Formula; Space group; Case; Theory; Remark; Result; measured
SrTiO3; P4/mmm; V substituting for Ti, under +1.5% of biaxial strain in the (001) plane, 16.7% V; HSEsol; doubtful; computed widest DOS gap near the Fermi level E_F 2.085 eV; undoped SrTiO3 (perovskite): band gap 3.2 eV (indirect, approximate)
Cd4Hg2Se5S; P3m1; -; Stillinger-Weber (force field); -; Debye temperature (elastic) 227.7 K; -
BP; I-4m2; As at the P position, biaxial ε_∥ = +1.6% on (001), doping level 1/16; DFT-PBE; -; substitution energy 0.82 eV; -
MoSi2-type Ti2Pd; I4/mmm; (110) surface, 11.0 Å film; DFT-PBE; -; electronic density of states near the Fermi level (within about 0.2 eV) 1.260 states/eV per atom; -
ordered Sn0.5Ge0.5O2; I4_1md; -; DFT-PBE; -; mean atomic volume 11.2 Å3/atom; -
rutile SnO2; P4_2/mnm; (0 0 1) surface, d_slab = 8.0 Å; HSE06@PBE; -; electron affinity (EA) 5.70 eV; SnO2 (P42/mnm): electron affinity 4.8 eV
TiTaNbC3; I4mm; neutral C vacancy (next to 1 Nb, 1 Ta and 4 Ti), 30-atom cell; DFT (r2SCAN); -; electronic density of states near the Fermi level (within about 0.4 eV) 0.321 states/eV per atom; -
3R-WS2; -; neutral S-on-W antisite, 36-atom cell, W-rich growth conditions; PET-OMat-S (machine-learned potential); doubtful: it includes the strain energy of another functional's geometry; formation enthalpy 7.08 eV; -
MoPt2-type VNi2; -; (1 1 0) surface, d_slab = 10.2 Å; revPBE; -; electronic density of states near the Fermi level (within about 0.2 eV) 0.920 states/eV per atom; -
HfTiO4; P21/m; (010) surface, 5.5 Å film; SCAN; doubtful: it includes the strain energy of another functional's geometry; surface energy σ 1.25 J/m2; -
In2Ga3AlN6 (indium gallium aluminum nitride); P3m1; O at the N position (site 2 of 6), substituted fraction x = 1/18; MACE-MPA-0 (machine-learned potential); -; substitution energy -2.29 eV; -
trigonal Te; -; (0001) surface, d_slab = 5.9 Å; HSE06+D3(BJ); -; electron affinity (EA) 4.73 eV; Te (P3121): electron affinity 4.44 eV (298 K)